Relaxed structures from a DFT study of these cases:
- the Co-P pair (Co on Cu's site and P on Cu's site) in Cu (Fm-3m); 108-site supercell
- Co on Cu's site in Cu (Fm-3m); 108-site supercell
- P on Cu's site in Cu (Fm-3m); 108-site supercell

They can include metastable forms, forms that only their symmetry keeps from distorting, and reference structures, such as a clean host or a free molecule. Many lattices were held, and may come from another functional. Learned potentials proposed many of the starting structures, and made any amorphous part.

A supercell with Co in place of Cu and P in place of Cu (1 Co, 106 Cu and 1 P atoms, net moment 1.9 μB), relaxed in r2SCAN:
108
Lattice="0 0 10.7158 10.7158 0 0 0 10.7158 0" pbc="T T T"
Cu 3.576 0.01 0
Cu 1.781 1.78 0
Cu 5.371 1.773 0
Cu 8.929 1.812 0
Cu 0.01 3.57 0
Cu 3.575 3.569 0
Cu 7.134 3.568 0
Cu 8.927 5.332 0
Cu 1.784 5.36 0
Cu 5.363 5.363 0
Cu 3.574 7.134 0
Cu 10.711 7.149 0
Cu 7.145 7.159 0
Cu 1.812 8.933 0
Cu 5.331 8.931 0
P 8.904 8.956 0
Co 7.179 10.681 0
Cu 10.7 10.714 0
Cu 1.779 0.001 1.785
Cu 5.361 0.001 1.789
Cu 8.936 0.009 1.814
Cu 0.002 1.787 1.792
Cu 3.572 1.787 1.784
Cu 7.143 1.783 1.789
Cu 1.789 3.572 1.783
Cu 5.357 3.572 1.784
Cu 8.929 3.573 1.798
Cu 0.001 5.36 1.784
Cu 3.572 5.354 1.783
Cu 7.143 5.365 1.785
Cu 1.784 7.143 1.784
Cu 5.357 7.142 1.792
Cu 8.93 7.146 1.789
Cu 3.571 8.93 1.798
Cu 7.134 8.924 1.814
Cu 10.713 8.93 1.789
Cu 0.006 0.003 3.578
Cu 3.569 0.004 3.572
Cu 7.139 0.005 3.577
Cu 1.791 1.79 3.573
Cu 5.353 1.791 3.574
Cu 8.931 1.793 3.58
Cu 0.006 3.574 3.573
Cu 3.573 3.571 3.569
Cu 7.139 3.575 3.572
Cu 1.791 5.352 3.57
Cu 5.353 5.353 3.573
Cu 8.933 5.357 3.57
Cu 0.006 7.138 3.57
Cu 3.57 7.138 3.573
Cu 7.141 7.137 3.578
Cu 1.787 8.927 3.57
Cu 5.351 8.929 3.58
Cu 8.934 8.925 3.607
Cu 1.791 0.003 5.358
Cu 5.35 0.005 5.358
Cu 8.931 0.012 5.358
Cu 0.007 1.793 5.358
Cu 3.571 1.791 5.358
Cu 7.139 1.794 5.358
Cu 1.793 3.572 5.358
Cu 5.353 3.573 5.358
Cu 8.931 3.578 5.358
Cu 0.008 5.352 5.358
Cu 3.572 5.351 5.358
Cu 7.141 5.352 5.358
Cu 1.792 7.136 5.358
Cu 5.351 7.137 5.358
Cu 8.935 7.125 5.358
Cu 0.019 8.925 5.358
Cu 3.566 8.929 5.358
Cu 7.132 8.928 5.358
Cu 0.006 0.003 7.138
Cu 3.569 0.004 7.144
Cu 7.139 0.005 7.139
Cu 1.791 1.79 7.143
Cu 5.353 1.791 7.142
Cu 8.931 1.793 7.135
Cu 0.006 3.574 7.143
Cu 3.573 3.571 7.147
Cu 7.139 3.575 7.144
Cu 1.791 5.352 7.146
Cu 5.353 5.353 7.143
Cu 8.933 5.357 7.146
Cu 0.006 7.138 7.146
Cu 3.57 7.138 7.143
Cu 7.141 7.137 7.138
Cu 1.787 8.927 7.146
Cu 5.351 8.929 7.135
Cu 8.934 8.925 7.109
Cu 1.779 0.001 8.931
Cu 5.361 0.001 8.927
Cu 8.936 0.009 8.902
Cu 0.002 1.787 8.924
Cu 3.572 1.787 8.932
Cu 7.143 1.783 8.927
Cu 1.789 3.572 8.932
Cu 5.357 3.572 8.932
Cu 8.929 3.573 8.917
Cu 0.001 5.36 8.932
Cu 3.572 5.354 8.932
Cu 7.143 5.365 8.931
Cu 1.784 7.143 8.932
Cu 5.357 7.142 8.924
Cu 8.93 7.146 8.927
Cu 3.571 8.93 8.917
Cu 7.134 8.924 8.902
Cu 10.713 8.93 8.927

A supercell with Co in place of Cu and P in place of Cu (1 Co, 106 Cu and 1 P atoms, net moment 2 μB), relaxed in r2SCAN:
108
Lattice="0 0 10.7158 10.7158 0 0 0 10.7158 0" pbc="T T T"
P 3.584 0 0
Co 7.171 0 0
Cu 10.686 0 0
Cu 1.785 1.788 0
Cu 5.355 1.793 0
Cu 8.934 1.8 0
Cu 0.003 3.573 0
Cu 3.57 3.603 0
Cu 7.143 3.57 0
Cu 1.773 5.358 0
Cu 5.37 5.358 0
Cu 8.931 5.358 0
Cu 0.003 7.143 0
Cu 3.57 7.113 0
Cu 7.143 7.146 0
Cu 1.785 8.928 0
Cu 5.355 8.923 0
Cu 8.934 8.916 0
Cu 1.785 0 1.788
Cu 5.355 0 1.793
Cu 8.934 0 1.8
Cu 0.005 1.789 1.789
Cu 3.57 1.791 1.791
Cu 7.142 1.791 1.791
Cu 1.783 3.573 1.79
Cu 5.359 3.574 1.791
Cu 8.932 3.575 1.789
Cu 3.571 5.358 1.8
Cu 7.149 5.358 1.788
Cu 10.713 5.358 1.789
Cu 1.783 7.143 1.79
Cu 5.359 7.141 1.791
Cu 8.932 7.141 1.789
Cu 0.005 8.927 1.789
Cu 3.57 8.925 1.791
Cu 7.142 8.925 1.791
Cu 0.003 0 3.573
Cu 3.57 0 3.603
Cu 7.143 0 3.57
Cu 1.783 1.79 3.573
Cu 5.359 1.791 3.574
Cu 8.932 1.789 3.575
Cu 3.572 3.574 3.574
Cu 7.149 3.576 3.576
Cu 10.712 3.575 3.575
Cu 1.782 5.358 3.576
Cu 5.363 5.358 3.576
Cu 8.932 5.358 3.575
Cu 3.572 7.142 3.574
Cu 7.149 7.14 3.576
Cu 10.712 7.141 3.575
Cu 1.783 8.926 3.573
Cu 5.359 8.925 3.574
Cu 8.932 8.927 3.575
Cu 1.773 0 5.358
Cu 5.37 0 5.358
Cu 8.931 0 5.358
Cu 3.571 1.8 5.358
Cu 7.149 1.788 5.358
Cu 10.713 1.789 5.358
Cu 1.782 3.576 5.358
Cu 5.363 3.576 5.358
Cu 8.932 3.575 5.358
Cu 3.573 5.358 5.358
Cu 7.15 5.358 5.358
Cu 10.712 5.358 5.358
Cu 1.782 7.14 5.358
Cu 5.363 7.14 5.358
Cu 8.932 7.141 5.358
Cu 3.571 8.916 5.358
Cu 7.149 8.927 5.358
Cu 10.713 8.927 5.358
Cu 0.003 0 7.143
Cu 3.57 0 7.113
Cu 7.143 0 7.146
Cu 1.783 1.79 7.143
Cu 5.359 1.791 7.141
Cu 8.932 1.789 7.141
Cu 3.572 3.574 7.142
Cu 7.149 3.576 7.14
Cu 10.712 3.575 7.141
Cu 1.782 5.358 7.14
Cu 5.363 5.358 7.14
Cu 8.932 5.358 7.141
Cu 3.572 7.142 7.142
Cu 7.149 7.14 7.14
Cu 10.712 7.141 7.141
Cu 1.783 8.926 7.143
Cu 5.359 8.925 7.141
Cu 8.932 8.927 7.141
Cu 1.785 0 8.928
Cu 5.355 0 8.923
Cu 8.934 0 8.916
Cu 0.005 1.789 8.927
Cu 3.57 1.791 8.925
Cu 7.142 1.791 8.925
Cu 1.783 3.573 8.926
Cu 5.359 3.574 8.925
Cu 8.932 3.575 8.927
Cu 3.571 5.358 8.916
Cu 7.149 5.358 8.927
Cu 10.713 5.358 8.927
Cu 1.783 7.143 8.926
Cu 5.359 7.141 8.925
Cu 8.932 7.141 8.927
Cu 0.005 8.927 8.927
Cu 3.57 8.925 8.925
Cu 7.142 8.925 8.925

A supercell with Co in place of Cu and P in place of Cu (1 Co, 106 Cu and 1 P atoms, net moment 2.1 μB), relaxed in r2SCAN:
108
Lattice="0 0 10.7158 10.7158 0 0 0 10.7158 0" pbc="T T T"
Co 7.143 -0.001 -0.001
Cu 1.787 1.786 0
Cu 5.355 1.791 0
Cu 8.932 1.788 0.03
Cu 0.005 3.577 0
Cu 3.572 3.577 0.003
Cu 1.791 5.362 0.003
Cu 5.356 5.361 0.003
Cu 8.93 5.359 0
Cu 0.005 7.144 0.003
Cu 3.572 7.144 0.004
Cu 7.142 7.146 0.004
Cu 1.789 8.928 0.003
Cu 5.354 8.926 0.003
Cu 8.935 8.927 0
Cu 3.574 10.714 0.004
Cu 0.015 1.787 1.786
Cu 3.57 1.788 1.788
Cu 7.129 1.79 1.789
Cu 1.79 3.577 1.786
Cu 5.353 3.577 1.788
Cu 8.931 3.587 1.786
Cu 0.005 5.362 1.786
Cu 3.572 5.362 1.786
Cu 7.141 5.361 1.786
Cu 1.79 7.144 1.786
Cu 5.354 7.143 1.787
Cu 8.932 7.141 1.788
Cu 0.005 8.925 1.788
Cu 3.571 8.926 1.787
Cu 7.141 8.922 1.789
Cu 1.789 10.713 1.786
Cu 5.35 10.713 1.789
Cu 8.934 10.701 1.789
Cu 8.93 1.786 3.541
Cu 1.785 1.787 3.574
Cu 5.356 1.788 3.575
Cu 0.003 3.575 3.572
Cu 3.571 3.576 3.57
Cu 7.141 3.575 3.574
Cu 1.79 5.362 3.569
Cu 5.354 5.361 3.569
Cu 8.93 5.357 3.574
Cu 0.004 7.143 3.57
Cu 3.572 7.144 3.569
Cu 7.141 7.141 3.571
Cu 1.789 8.926 3.569
Cu 5.353 8.925 3.57
Cu 8.932 8.928 3.575
Cu 0.003 10.713 3.574
Cu 3.569 10.713 3.571
Cu 7.141 10.713 3.568
Cu 3.57 1.786 5.345
Cu 8.93 7.142 5.345
Cu 8.927 -0.001 5.355
Cu 0.001 1.787 5.353
Cu 7.143 1.783 5.355
Cu 1.784 3.575 5.357
Cu 5.358 3.574 5.356
Cu 8.93 3.573 5.353
Cu 0.003 5.356 5.357
Cu 3.572 5.361 5.355
Cu 7.141 5.355 5.357
Cu 1.789 7.144 5.355
Cu 5.355 7.143 5.354
Cu 0.002 8.93 5.356
Cu 3.571 8.927 5.354
Cu 7.142 8.932 5.355
Cu 1.783 10.713 5.357
Cu 5.36 10.713 5.355
Cu 10.715 0 7.142
Cu 1.814 1.786 7.143
Cu 5.327 1.787 7.142
P 8.935 1.791 7.138
Cu 3.571 3.585 7.143
Cu 7.144 3.571 7.142
Cu 10.712 3.569 7.145
Cu 1.786 5.358 7.144
Cu 5.358 5.357 7.143
Cu 8.93 5.386 7.143
Cu 0.013 7.143 7.143
Cu 3.572 7.144 7.144
Cu 7.131 7.143 7.142
Cu 1.785 8.93 7.143
Cu 5.356 8.928 7.142
Cu 8.931 8.899 7.142
Cu 3.571 10.703 7.142
Cu 7.139 10.711 7.149
Cu 8.933 0 8.926
Cu 0.004 1.788 8.936
Cu 3.57 1.788 8.941
Cu 7.144 1.79 8.926
Cu 1.786 3.576 8.931
Cu 5.358 3.576 8.93
Cu 8.932 3.576 8.936
Cu 0.004 5.357 8.931
Cu 3.572 5.362 8.933
Cu 7.142 5.358 8.931
Cu 1.79 7.144 8.933
Cu 5.354 7.142 8.932
Cu 8.932 7.142 8.941
Cu 0.004 8.93 8.93
Cu 3.57 8.926 8.932
Cu 7.142 8.925 8.93
Cu 1.786 10.714 8.931
Cu 5.353 10.714 8.93
Cu 7.141 3.572 10.714
Cu 0 10.713 10.714
